Simulation summary

[DFT (LDA)] RhZn2Al6 (10-10) surface (space group P-62m), slab thickness = 18.4 Å: electronic DOS in a window of about ±0.2 eV centered on the Fermi energy = 0.359 states/eV per atom
[DFT-HSE06] Ir3CuZn4 (100) surface (space group I4/mmm), slab thickness = 6.3 Å (remark: doubtful): electronic DOS in a window of about ±0.2 eV centered on the Fermi energy = 0.265 states/eV per atom
[r2SCAN+D3(BJ)+SOC] Fr3As (space group P63/mmc), (0001) surface, 11.3 Å film: electronic DOS in a window of about ±0.2 eV centered on the Fermi energy = 0.702 states/eV per atom
[r2SCAN+D3(BJ)] HfZrNbS6 (space group P312), sheet, 4-layer stack: electronic DOS in a window of about ±0.2 eV centered on the Fermi energy = 0.486 states/eV per atom
[DFT-r2SCAN] Ca4AlSn3 (101) surface (space group I4/mcm), slab thickness = 8.0 Å: electronic DOS in a window of about ±0.2 eV centered on the Fermi energy = 0.435 states/eV per atom
[r2SCAN+SOC] InGa3N2Sb2 (space group Cm): electronic DOS in a window of about ±0.2 eV centered on the Fermi energy = 0.123 states/eV per atom
[DFT-r2SCAN] SrNiCu2Ga4 (10-10) surface (space group R-3m), slab thickness = 4.7 Å (remark: doubtful): electronic DOS in a window of about ±0.2 eV centered on the Fermi energy = 0.368 states/eV per atom
[BEEF-vdW] ScTe (scandium monotelluride) (space group P4/nmm): electronic DOS in a window of about ±0.2 eV centered on the Fermi energy = 0.654 states/eV per atom, Fermi-surface average of vF = 3.633 10⁵ m/s